[SG4] C4I2F6Te (space group C2/c) (remark: doubtful): orientationally averaged effective hole mass (harmonic average) = 6.541 m_0
[r2SCAN+D3(BJ)] C4H10N2O2 (space group Pnma), -0.8% equibiaxial strain in (100): orientationally averaged effective hole mass (harmonic average) = 3.219 m_0
[r2SCAN+rVV10] C3I3N3 (space group R-3c), at 4.5 GPa (remark: doubtful): orientationally averaged effective hole mass (harmonic average) = 1.606 m_0
[DFT-r2SCAN] Al2B2N3As (space group Imm2): orientationally averaged effective hole mass (harmonic average) = 0.564 m_0
[N12] CaBiSe2Br (space group C2/m), +1.5% equibiaxial strain in (001): orientationally averaged effective hole mass (harmonic average) = 3.371 m_0
[DFT-r2SCAN] RhBiS (space group P2_13), under 3 GPa: orientationally averaged effective hole mass (harmonic average) = 0.375 m_0
[DFT-r2SCAN] LuWN3 (space group C2/m): orientationally averaged effective hole mass (harmonic average) = 1.956 m_0
[HSE06+D3(BJ)] C2H5N3O3 (space group Cc) (remark: doubtful): orientationally averaged effective hole mass (harmonic average) = 3.392 m_0
[PBEsol+D3] NaAlO2 (space group P6_3/mmc), lattice fixed to that of AgAlO2 (remark: doubtful): orientationally averaged effective hole mass (harmonic average) = 1.013 m_0
[DFT-PBEsol] Ag2MgGeS4 (space group I-42m): orientationally averaged effective hole mass (harmonic average) = 2.869 m_0
[DFT (LDA)] RbPbRhF6 (space group F-43m): orientationally averaged effective hole mass (harmonic average) = 4.591 m_0
[DFT-r2SCAN] Al2Ti2O7 (space group C2/m): orientationally averaged effective hole mass (harmonic average) = 1.470 m_0
[TASK] ScGe2BiTe5 (space group P3m1), -3% equibiaxial strain in (0001): orientationally averaged effective hole mass (harmonic average) = 0.138 m_0
[DFT-PBEsol] Ag2GeS3 (space group Cc): orientationally averaged effective hole mass (harmonic average) = 0.236 m_0
[DFT-r2SCAN] KVCl6 (space group F-43m), -2% uniaxial strain along [111] (remark: doubtful): orientationally averaged effective hole mass (harmonic average) = 1.581 m_0
[PBEsol+U] Mg3ZnHg2S4Se2 (space group P1): orientationally averaged effective hole mass (harmonic average) = 0.440 m_0
[TM] cubic BaZrO3 (space group Pm-3m), -2% biaxial strain in the (110) plane: orientationally averaged effective hole mass (harmonic average) = 1.278 m_0, total energy per atom referenced to zero strain = 12.96 meV atom⁻¹, direction-averaged in-plane stress σip (positive for tension) = -6.944 GPa
[vdW-DF3-opt1] ordered Cs1.5Li0.5PdH2 (space group Amm2) (remark: doubtful): orientationally averaged effective hole mass (harmonic average) = 1.020 m_0
[WC] ZnTe (space group P6422), -3.6% biaxial strain in the (11-20) plane: orientationally averaged effective hole mass (harmonic average) = 0.109 m_0, total energy per atom referenced to zero strain = 21.72 meV atom⁻¹, direction-averaged in-plane stress σip (positive for tension) = -3.846 GPa [lab value: unstrained ZnTe (F-43m): hole mass 0.65 m_e (298 K)]
[DFT-r2SCAN] Mg2TiO4 (space group Imma) (remark: doubtful): orientationally averaged effective hole mass (harmonic average) = 2.232 m_0
[DFT-PBEsol] PbCd6S7 (space group R3m) (remark: doubtful): orientationally averaged effective hole mass (harmonic average) = 0.481 m_0
[DFT-PBEsol] PbCdSnS3 (space group P3m1): orientationally averaged effective hole mass (harmonic average) = 0.435 m_0
[mBJ] NaAlS2 (space group R-3m), lattice fixed to that of AgAlS2: orientationally averaged effective hole mass (harmonic average) = 0.885 m_0
[DFT-r2SCAN] SrS (space group Pm-3m): orientationally averaged effective hole mass (harmonic average) = 0.453 m_0
[DFT (LDA)] GaBN2 (space group Pmma) (remark: doubtful): orientationally averaged effective hole mass (harmonic average) = 0.785 m_0
[r2SCAN+D3(BJ)] bcc Ar (space group Im-3m) (remark: doubtful): orientationally averaged effective hole mass (harmonic average) = 2.879 m_0
[MS-B86bl] SrSnZr2O6 (space group R3), at 16 GPa: orientationally averaged effective hole mass (harmonic average) = 2.194 m_0
[vdW-DF-C09] CuAgCrO4 (space group I-4) (remark: doubtful): orientationally averaged effective hole mass (harmonic average) = 1.523 m_0
[DFT (LDA)] AlPSiS (space group P3m1): orientationally averaged effective hole mass (harmonic average) = 0.439 m_0, G_VRH = 22.82 GPa, polycrystalline Young's modulus (Hill) = 56.85 GPa, elastic constant C11 = 141.8 GPa, elastic constant C12 = 30.33 GPa
[DFT-HSE06] SrTa2O6 (space group P-31m), -1.2% biaxial strain in the (10-10) plane (remark: doubtful): orientationally averaged effective hole mass (harmonic average) = 1.228 m_0
[DFT (LDA)] Sr2SiS4 (space group Ama2): orientationally averaged effective hole mass (harmonic average) = 1.496 m_0
[BLYP] KLaSn2O6 (space group P4/mmm) (remark: doubtful): orientationally averaged effective hole mass (harmonic average) = 2.157 m_0